| Crystal | Symmetry | System | Theory | Remark | Result |
|---|---|---|---|---|---|
| alpha-Al2O3 | R-3c | (H(i) + Si(Al)) complex, total spin moment of 0 μB in the 0 charge state and 1 μB in the -1 charge state | DD-r2SCAN | - | mass-weighted lattice relaxation ΔQ between the 0 and -1 charge states 1.58 amu^½ Å; largest single-atom relaxation between charge states 0 and -1 0.16 angstrom |
| 4H-SiC | P63mc | vacancy of C next to interstitial H, on the quasi-cubic site of C, net spin 1 μB at charge +2 and 0 μB at charge +1, in a metastable form at charge +2 | hybrid DFT (HSE06) | one charge is never the lowest (negative U) | mass-weighted lattice relaxation ΔQ between the +2 and +1 charge states 2.00 amu^½ Å; largest single-atom relaxation between charge states +2 and +1 0.31 angstrom |